{"compound": "interstitial carbon close to the interface of nitridated SiO2 on the polar faces of 4H-SiC", "system": "0.6 Å into the amorphous SiO2 from interface 2, the C face, (000-1), of 4H-SiC against nitrided SiO2, bonded to 1 C + 3 Si at charge +2, bonded to 1 C + 2 Si at charge -4", "method": "TASK", "remark": "one site in one model; one charge is only metastable; includes a wider rearrangement of the stack; its rebonding leaves an atom further out short of a bond; the defect moves or rebonds away from this site; the same calculation in HSE06 missed its lab check", "defect level (-1/-2) above EV of 4H-SiC [eV]": 3.06}